| Formula | Space group | Case | Functional | Remark | Result |
|---|---|---|---|---|---|
| NiAs-type NbS | P63/mmc | (11-20) surface, 4.9 Å film | SG4 | doubtful | electronic DOS in a window of about ±0.2 eV centered on the Fermi energy 0.880 states/eV per atom |
| hexagonal Y₃Au₅ | P6̄2m, No. 189 | (101̄0) facet, slab thickness = 12.6 Å | N12 | - | electronic DOS in a window of about ±0.2 eV centered on the Fermi energy 0.769 states/eV per atom |
| Zn2Ge3O8 | - | (100) film, about 10 Å thick (on the ordered crystal's own axes), with Cu for the outermost Zn | DFT (PBEsol) | - | WF 6.21 eV |
| triclinic Ga₃Al₂PAs₄ | P1, No. 1 | Al_As[0] defect (site 4 of 4), 30 atoms per supercell | r2SCAN meta-GGA | doubtful | total magnetization of the cell 0.167 Bohr magnetons; maximum local spin moment 0.024 Bohr magnetons |